1. monoclinic TaCoTe2 (P21/c, monoclinic), at 3 GPa: r2SCAN+D3(BJ) largest Co–ligand distance in the first coordination shell 2.865 Å, relative volume variation -6.191 %
2. orthorhombic Zr2Co2Ni (Immm, orthorhombic), -0.8% biaxial strain in the (001) plane: DFT (r2SCAN) largest Co–ligand distance in the first coordination shell 2.755 Å, out-of-plane strain ε_⊥ for the (001) orientation 0.949 %
3. orthorhombic CoNiSi (Pnma, orthorhombic), at 10 GPa: DFT (r2SCAN) largest Co–ligand distance in the first coordination shell 2.616 Å, relative volume variation -3.865 %
4. orthorhombic Fe2CoPt2Ni3 (Pmmm, orthorhombic): DFT (r2SCAN) largest Co–ligand distance in the first coordination shell 2.605 Å
5. orthorhombic Co3NiIn12 (Amm2, orthorhombic): DFT (r2SCAN) largest Co–ligand distance in the first coordination shell 2.945 Å
6. orthorhombic MnCoB2 (Pmc21, orthorhombic), at 6 GPa: DFT (PBEsol) largest Co–ligand distance in the first coordination shell 2.123 Å, relative volume variation -1.892 %
7. orthorhombic MoCoNi2Si5 (Imm2, orthorhombic), -1% biaxial strain in the (100) plane: DFT (r2SCAN) largest Co–ligand distance in the first coordination shell 2.383 Å, out-of-plane strain ε_⊥ for the (100) orientation 0.794 %
8. orthorhombic Ti7CoCu8 (Pmm2, orthorhombic), +1.5% uniaxial strain along [001]: DFT (r2SCAN) largest Co–ligand distance in the first coordination shell 3.079 Å, mean lateral strain ε_lat -0.568 %